First-principles data

r2SCAN+rVV10 run on film of PbS(100) on NdN(100) finished: ideal work of separation (W_sep) = 0.698 J/m^2, shortest distance across the interface = 2.54 Å, interface dipole barrier = 0.763 eV
r2SCAN+rVV10 run on film of Cu(100) on ZnSnP2(100) (remark: this method failed a lab check: work of separation) finished: ideal work of separation (W_sep) = 1.85 J/m^2
r2SCAN+rVV10 run on P63/mmc Ru(10-10) on P63mc AlN(10-10), fit 2 finished: shortest distance across the interface = 2.02 Å, interface dipole barrier = 0.587 eV
r2SCAN+rVV10 run on film of β-W(100) on fcc Co(100) finished: ideal work of separation (W_sep) = 5.65 J/m^2, shortest distance across the interface = 2.42 Å, contact potential difference = 0.764 eV
r2SCAN+rVV10 run on film of Er(10-10) on LaAsTe(001) (remark: this method failed a lab check: work of separation) finished: ideal work of separation (W_sep) = 1.73 J/m^2
r2SCAN with HSE06 band edges run on Ru3Mn/amorphous Al2O3 interface (remark: a learned potential made the glass; doubtful) finished: hole Schottky barrier = 3.90 eV
HSE06 + SOC run on junction between In0.0625Al0.8125Ga0.125N and AlxGa1−xN (x = 0.0625), strained to GaN (0001) finished: band offset CBM(Al0.0625Ga0.9375N) − CBM(In0.0625Al0.8125Ga0.125N) = -0.707 eV, calculated bandgap of In0.0625Al0.8125Ga0.125N = 4.46 eV, calculated bandgap of Al0.0625Ga0.9375N = 3.35 eV
r2SCAN+rVV10 run on film of LaBi(100) on Ba2ZnN2(001) finished: shortest distance across the interface = 2.22 Å, interface dipole barrier = 2.19 eV